Ta16GeS3 [P4mm] by a learned potential, on a structure that the potential relaxed and DFT didn't → MLIP-relaxed volume (no DFT relaxation) 17.34 Å3/atom, energy of formation ΔEf from a machine-learned interatomic potential at the geometry optimized with that potential rather than DFT -0.324 eV/atom, ΔE_MLIP vs. competing phases (MLIP-relaxed, not DFT-relaxed) 92 meV/atom
tetragonal Al2La5Sr2N7 [I4/mmm] by a learned potential, on a structure that the potential relaxed and DFT didn't → MLIP-relaxed volume (no DFT relaxation) 18.41 Å3/atom, energy of formation ΔEf from a machine-learned interatomic potential at the geometry optimized with that potential rather than DFT -1.177 eV/atom, ΔE_MLIP vs. competing phases (MLIP-relaxed, not DFT-relaxed) 138 meV/atom
orthorhombic Be3MgO4 [Pmn21] by a learned potential, on a structure that the potential relaxed and DFT didn't → MLIP-relaxed volume (no DFT relaxation) 7.75 Å3/atom, energy of formation ΔEf from a machine-learned interatomic potential at the geometry optimized with that potential rather than DFT -3.031 eV/atom, ΔE_MLIP vs. competing phases (MLIP-relaxed, not DFT-relaxed) 110 meV/atom
tetragonal Zr4N5 [I4/m] by a learned potential, on a structure that the potential relaxed and DFT didn't → MLIP-relaxed volume (no DFT relaxation) 12.84 Å3/atom, energy of formation ΔEf from a machine-learned interatomic potential at the geometry optimized with that potential rather than DFT -1.684 eV/atom, ΔE_MLIP vs. competing phases (MLIP-relaxed, not DFT-relaxed) 59 meV/atom